{"compound": "non-crystalline InGaZnO4 formed by cooling at 3 kelvin per picosecond", "system": "Zn atom (bonded to 4 O at 1.91 to 2.24 Å), defect-free, quenched sample 3", "method": "r2SCAN", "remark": "such values missed their lab check; a learned potential made the glass; the sign means little, as η is near 1", "⁶⁷Zn NQCC (C_Q) [MHz]": -32.1, "electric field gradient asymmetry parameter": 0.94}